Crystal & Space group & Case & Functional & Remark & E$_{form}$ [eV] \\
\hline
GeSb$_2$Se$_4$ & R3m & neutral point defect $\mathrm{O_{i}}$, pure-element reservoirs, 28-atom supercell & vdW-DF & doubtful: it includes the strain energy of another functional's geometry & 0.0 \\
GaAlSb$_2$ & Pm & neutral point defect $\mathrm{Vac_{Ga}}$ (site 1 of 3), pure-element reservoirs, 24-atom supercell & PBEsol & doubtful & 2.1 \\
Sn$_2$GeSi$_5$ & P$\bar{4}$2m & neutral point defect $\mathrm{Si_{i}}$, pure-element reservoirs, 32-atom supercell & PBEsol & - & 2.9 \\
Ga5AlN6 & Cm & neutral Cu interstitial, 36-atom cell, from the pure elements & PET-OMat-S (machine-learned potential) & - & 4.6 \\
beta-Co & - & neutral point defect $\mathrm{N_{i}}$, pure-element reservoirs, 27-atom supercell & SevenNet-0 (machine-learned potential) & - & 0.9 \\
Ga8PAs6Sb & Pmm2 & neutral P-on-Ga antisite (next to 3 As and 1 P), 32-atom cell, from the pure elements & PBEsol & - & 2.3 \\
2H-AgCoO$_2$ & - & neutral point defect $\mathrm{Vac_{Co}}$, pure-element reservoirs, 32-atom supercell & PBEsol & - & 3.8 \\
MgZnO$_2$ & R$\bar{3}$m & neutral point defect $\mathrm{Vac_{O}}$, pure-element reservoirs, 28-atom supercell & PBE+D3 & doubtful: it includes the strain energy of another functional's geometry & 5.5 \\
AlB2-type TiB$_2$ & - & neutral point defect $\mathrm{O_{i}}$, supercell of 24 atoms, under titanium-rich conditions & r²SCAN & - & 2.6 \\
Ga$_3$AlAs$_4$ & P3m1 & neutral point defect $\mathrm{Vac_{As}}$ (site 1 of 4), pure-element reservoirs, 32-atom supercell & MACE-MPA-0 (machine-learned potential) & - & 3.3 \\
Mo$_2$S$_2$SeTe & P3m1 & neutral point defect $\mathrm{Vac_{Te}}$, pure-element reservoirs, 24-atom supercell & SevenNet-l3i5+D3(BJ) (machine-learned potential) & - & 1.2 \\
In$_3$Ga$_5$N$_8$ & P3m1 & neutral point defect $\mathrm{Vac_{Ga}}$ (site 1 of 5), pure-element reservoirs, 48-atom supercell & LDA & doubtful: it includes the strain energy of another functional's geometry & 7.2 \\